hafnon (HfSiO4), substitutional Ti on the Hf site paired with substitutional F on the O site, charge -1, spin 1, about Cs symmetry, nucleus: F with 1 Si at 1.65 Å and 1 Hf at 2.24 Å, part of the defect, 2.75 Å from the atom with the most spin; r2SCAN on HSE06 geometries; net spin on the atom (in its Voronoi cell): 0.035 electrons
GeO2/Ge(001) stack, Ge atom (bonded to 3 O at 1.75 to 1.76 Å and 1 Ge at 2.47 Å; 1.4 Å from the defect's centre; 1.0 Å into the amorphous GeO2 from the interface) at an O vacancy (charge 0; 0.1 Å into the amorphous GeO2 from the interface) in a stack; r2SCAN ΔSCF on HSE06 geometries (remark: atoms' shifts narrowly missed their lab check; one small model of the interface; includes this model's interface dipole); core-level Ge 2p binding-energy shift (relative to the mean line inside the Ge without the defect): 1.31 eV
BiSbTe3 (space group P2/m, monoclinic), P interstitial defect, chemically ordered alloy; HSE06 (remark: an unsure finite-size correction; a lower state may be missing; spin-orbit coupling matters here, and is left out; a charge may not be stable; this method missed its lab check); transition level above valence band (+3/-1): 0.29 eV; transition level below conduction band (+3/-1): 0.35 eV
HfZrO4 (space group Pc), N on O's site, on the O site with 2 Hf + 2 Zr neighbours at a mean 2.19 Å, net spin 1 μB at charge 0 and 0 μB at charge -1, in a metastable form at charge 0; HISS (remark: one charge is never the lowest (negative U); the host also self-traps holes; from an extrapolated curve; such barriers missed their lab check, and real ones can be far lower); classical capture barrier from the configuration-coordinate curves (hole capture at charge -1): 0.17 eV
NH2 on AlN(10-10) with every top Al capped by one OH and every top N capped by one H, molecularly adsorbed at 1.08 per nm²; RPBE-D3//r2SCAN+rVV10 (remark: not checked against measurements; the surface is metastable, as it has a lower form); adsorption energy (negative if bound): -0.36 eV
substrate-free 1L 2H-MoSe2 with one Ge adatom; HSE06 (remark: the defect holds the carrier little better than the perfect sheet does; such values missed their lab check); transition level above valence band (0/-1): 2.20 eV; transition level below conduction band (0/-1): -0.22 eV; transition level relative to the vacuum level (0/-1): -3.53 eV
gas-phase reaction Ru(C2H5)Cp(CO) + Si(NH2)(OSiH3)3 → RuH(NHSi(OSiH3)3)(C2H5)Cp(CO), second reactant: a molecular model of an amino group on oxide; surface modeled: silicon oxynitride; ωB97M-V//ωB97X-D3(BJ) (remark: not checked against measurements); activation enthalpy at 298 K (from separated reactants, singlet path): 64.1 kJ/mol
addition reaction WOF4 + Si2H6 → W(SiH3O)(SiH3)F4 in the gas phase; ωB97M-V//ωB97X-D3(BJ) (ωB97X-V for some structures) (remark: not checked against measurements); activation enthalpy at 298 K (from separated reactants, singlet path): 157.5 kJ/mol